Calculated properties

Q: What does r2SCAN+rVV10 give for BaHoAgSe3 (Cmcm)?
A: The mean atomic volume is 26.4 Å3/atom.

Task: estimate the r2SCAN result for ZrTi₂ intermetallic (P6/mmm).
Answer: mean atomic volume 19.6 Å3/atom